compound & symmetry & functional & shear modulus of elasticity [GPa] & modulus of elasticity [GPa] \\
\hline
Mg11SiY2 & P4/nmm & DFT-PBEsol & 19 & 49 \\
BiBr2ClSSe3W2 & P-1 & DFT-r2SCAN & 12 & 30 \\
CdGaSSb & R3m & r2SCAN+rVV10 & 26 & 68 \\
Lu3O6Sc & R-3 & DFT-r2SCAN & 78 & 203 \\
GaAl2Se3 & C2/c & r2SCAN+D4 & 18 & 44 \\
delafossite CuCoO2 & R-3m & r2SCAN+U & 79 & 210 \\
O8Pb2TiZr & P2/c & r2SCAN+rVV10 & 62 & 164 \\
CsTi2As2O & Pmmn & DFT-r2SCAN & 13 & 34 \\
Mg2Ir2Ga & I4/mmm & DFT-r2SCAN & 76 & 185 \\
IrAg12Au7Zn8 & R3m & DFT-r2SCAN & 24 & 67 \\
Ga3NbO14Ra3Si2 & P321 & DFT-r2SCAN & 46 & 119 \\
CN2Tc7 & P-6m2 & DFT-r2SCAN & 204 & 514 \\
L12 Rh3V & - & DFT-r2SCAN & 170 & 425 \\
Al3As4Mn & P-43m & DFT-r2SCAN & 17 & 47 \\
Ta5PtZn2 & P-4m2 & DFT-r2SCAN & 91 & 238 \\
C6Cr3SbSnTe2 & P3m1 & DFT-r2SCAN & 29 & 73 \\